DFT results

hexagonal AuNiMn4N2 in P-6m2 by SevenNet-0 (machine-learned potential) -> elastic stiffness c44 31.69 GPa, VRH Poisson's ratio 0.365, polycrystalline P-wave velocity 4.319 km s⁻¹, polycrystalline shear wave velocity 1.990 km s⁻¹, Debye temperature from elastic wave velocities 295.1 K